Simulation summary

| formula | space group | case | functional | remark | result |
|---|---|---|---|---|---|
| C8H7SbTe2 | P2_1 | -1.5% biaxial strain in the (001) plane | DFT-LDA | - | theoretical band gap 0.5 eV |
| WPt5 | P4/mmm | - | MACE-MPA-0 (machine-learned potential) | - | lowest optical phonon at the zone centre (negative if imaginary) 44.35 cm⁻¹ |
| SnPt3Te8 | P-3m1 | +1% biaxial strain in the (0001) plane | DFT-LDA | - | density of states within about 0.4 eV of the Fermi level 0.405 states/eV per atom |
| Ti4O5 | I4/m | +2% uniaxial strain along [001] | HSE12s | - | density of states within about 0.2 eV of the Fermi level 0.182 states/eV per atom; energy relative to the unstrained cell 5.519 meV/atom; uniaxial stress, positive in tension 8.964 GPa |
| Sc3VCo4 | R-3m | - | PBEsol+DMFT | - | largest lasting moment of a d shell in the paramagnet 0.568 μB; largest instantaneous moment of a d shell 2.025 μB; mass enhancement of the quasiparticles 1.778 |
| WC-type NbN | P-6m2 | +1.5% shear strain between [1-100] and [0001] | CHGNet 0.3.0 (machine-learned potential) | - | energy relative to the unstrained cell 0.473 meV/atom; shear stress 0.956 GPa |
| CdS2O7 | P-1 | - | DFT (PBEsol) | - | formation energy -1.4 eV per atom |
| Sr3Rh7Cu2 | R-3m | at 5 GPa | HSE06 hybrid DFT | - | theoretical band gap 0.0 eV |
| Sn7Pb7Si2 | P3m1 | - | DFT (PBEsol) | - | volume 35 Å³ per atom |
| C12H12Br2Cl2CuN2 | P-1 | - | HSE06+D3 | - | theoretical band gap 2.9 eV |
| Nb2ZnAl3 | R-3m | - | N12 | - | volume 15 Å³ per atom |
| Nb3Ga2 | P4/mbm | on the lattice of Hf3Ga2 | HSE06 hybrid DFT | - | theoretical band gap 0.0 eV |
| K2PdHg2Cl8 | C2/m | -1.5% biaxial strain in the (100) plane | GLLB-SC | - | theoretical band gap 3.3 eV |
| NbPd | P4/mmm | - | HSE06 hybrid DFT | - | theoretical band gap 0.0 eV |
| In4PAs2Sb | I-4 | - | DFT (PBEsol) | - | volume 29 Å³ per atom |
| C7H5ClO2 | P2_1 | - | r²SCAN+rVV10 | doubtful | hole mass (harmonic mean over directions) 2.557 m_e |